Computed values

Q: What does HSE06 give for a germanium–carbon defect pair (Ge$_{Si}$–C$_{Si}$) in alpha-quartz silicon(IV) oxide (P3$_2$21, No. 154) (charge -1, spin 1/2, about C1 symmetry, nucleus: O with 1 Si at 1.58 Å and 1 Ge at 1.80 Å, 1.8 Å from the atom with the most spin) (remark: this charge is never the stable one)?
A: The ¹⁷O hyperfine coupling (A$_{xx}$ + A$_{yy}$ + A$_{zz}$)/3 is -65.9 MHz, the ¹⁷O dipolar hyperfine coupling T (A∥ = a$_{iso}$ + 2T) is -4.05 MHz, the ¹⁷O quadrupolar coupling constant C$_Q$ is -6.40 MHz, the quadrupolar asymmetry parameter η$_Q$ is 0.23, the Voronoi atomic spin population ρ is 0.028 electrons and the site-projected net spin of s character (PAW sphere) is 0.007 electrons.

Task: estimate the HSE06 result for an oxygen vacancy (V$_{O}$) in monoclinic hafnium(IV) oxide (charge -2, spin 1, on the O site with 4 Hf at a mean 2.20 Å, about C1 symmetry, nucleus: O with 4 Hf at 2.11 to 2.25 Å, 4.53 Å from the atom with the most spin) (remark: the ground state is unsure).
Answer: ¹⁷O hyperfine coupling (A$_{xx}$ + A$_{yy}$ + A$_{zz}$)/3 -2.12 MHz, ¹⁷O dipolar hyperfine coupling T (A∥ = a$_{iso}$ + 2T) -1.67 MHz, ¹⁷O quadrupolar coupling constant C$_Q$ 0.46 MHz, quadrupolar asymmetry parameter η$_Q$ 0.75, Voronoi atomic spin population ρ 0.045 electrons and atomic p spin population ρ$_p$ (PAW sphere) 0.007 electrons

Task: estimate the r2SCAN on HSE06 geometries result for N on O's site next to a vacancy of Al in α-Al2O3 (R-3c) (charge -3, spin 1/2, about C1 symmetry, nucleus: O with 4 Al at 1.83 to 1.97 Å, 2.67 Å from the atom with the most spin) (remark: in a test radical the isotropic part was over 25% off the all-electron value).
Answer: ¹⁷O hyperfine coupling (A$_{xx}$ + A$_{yy}$ + A$_{zz}$)/3 -9.47 MHz and ¹⁷O dipolar hyperfine coupling T (A∥ = a$_{iso}$ + 2T) -3.24 MHz